{"compound": "hydrogen-terminated germanium (110) with one Ge-H bond per top-layer atom", "system": "etch step (*Ge)(*GeH)2GeF + HF(g) + HF(g) → (*GeH)2GeF2 + *GeH + HF(g) (HF breaking the Ge-Ge back bond, with a second HF as the proton's relay), cell area 1.36 nm²", "method": "r²SCAN+rVV10", "remark": "this method missed its lab check on barriers; the relay never takes the proton", "energy barrier from the adsorbed reactants to the transition state [eV]": 1.83, "barrier height relative to the separated reactants [eV]": 0.90, "reverse activation energy relative to the adsorbed products [eV]": 1.34}